When tetragonal Ba<sub>5</sub>Fe<sub>8</sub>Ru<sub>2</sub>As<sub>10</sub> in No. 87 is calculated with r²SCAN, the largest atomic magnetic moment is 2.78 μ_B, the J<sub>s</sub> is 0.00 T, the magnitude of the spin polarisation P at the Fermi energy is 0.00 % and the energy change from FM to the most stable non-FM ordering is -101 meV per magnetic atom.